Computed values

compound  system  functional  remark  result
atomic F adsorbed on TiN(111), with a full layer of O in the places of the next N  1.08 adsorbates per nm²  rev-vdW-DF2  an idealized termination; a bond of the surface opens  minimum F-Ti distance between adsorbate F and surface Ti 1.76 Å
atomic F adsorbed on bare Ti(0001)  coverage 0.84 per nm²  r2SCAN+rVV10  the slab's magnetism is unchecked; the slab's magnetism is probably much exaggerated  minimum F-Ti distance between adsorbate F and surface Ti 2.08 Å
CF4/chlorinated rutile-TiO2(110) (Cl_t 2.6 nm⁻², Cl_br 2.6 nm⁻²)  coverage 0.87 × 10¹⁴ cm⁻², molecular state  r2SCAN+rVV10  -  minimum F-Ti distance between adsorbate F and surface Ti 2.51 Å; largest change in C–F bond distance upon adsorption 0.029 Å